compound, symmetry, case, theory, remark, result
hafnium oxide (HfO2), Pca21, "silicon–vacancy defect pair (Si_Hf–V_O), charge +2, at a 3-fold site of O, C1 symmetry, local vibrational mode: the highest of 2, mainly a stretch of O-Si", r²SCAN, the structure may be metastable in r2SCAN, "modal KE fraction (O neighbour, 1.67 Å from defect Si) 0.50; fraction of the mode's kinetic energy localized on the defect's Si atom 0.27; modal KE fraction (O neighbour, 1.70 Å from defect Si) 0.03"
OH-terminated α-cristobalite SiO2(101) with 4.9 OH nm⁻² as single silanols, -, "reaction Zr-O-H* + ZrCl4 → Zr-O-ZrCl3* + HCl (next cycle's ligand exchange; following O-H* + ZrCl4 → O-ZrCl3* + HCl and then O-ZrCl3* + H2O → O-ZrCl2(OH)* + HCl and then O-ZrCl2(OH)* + H2O → O-ZrCl(OH)2* + HCl and then O-ZrCl(OH)2* + H2O → O-Zr(OH)3* + HCl; the grafted Zr is bonded to one O and one OH of the surface), computational cell spanning 1.63 nm^2", r²SCAN+rVV10, -, zero-point correction to the barrier height measured from the adsorbed reactants -0.09 eV; zero-point energy correction to the transition-state energy relative to the separated reactants -0.08 eV; ZPE correction to E_ads (before reaction) 0.02 eV; ZPE correction to the reaction energy from separated reactants to separated products -0.10 eV
amorphous In-Zn-O with In:Zn = 1:1, -, "Zn atom (bonded to 4 O; 3.75 Å from the defect) at an O vacancy (charge +2; the missing O was bonded to 4 In; nearest metals In at 2.2 Å, In at 2.3 Å, In at 2.4 Å, In at 2.8 Å and Zn at 3.2 Å)", r²SCAN, such values missed their lab check; a learned potential made the glass, nuclear quadrupole coupling constant C_Q of ⁶⁷Zn 18.2 MHz; quadrupolar asymmetry 0.66
2H-MoS2, P63/mmc, "W on Mo's site next to a vacancy of S, 2H polytype, at the measured lattice, charge 0, atom: S with 1 W at 2.38 Å and 2 Mo at 2.41 to 2.42 Å, 2.4 Å from the defect", HSE06 ΔSCF on r²SCAN geometries, "such values missed their lab check, which had only other elements", S 2p binding energy shift with respect to the pristine bulk 0.12 eV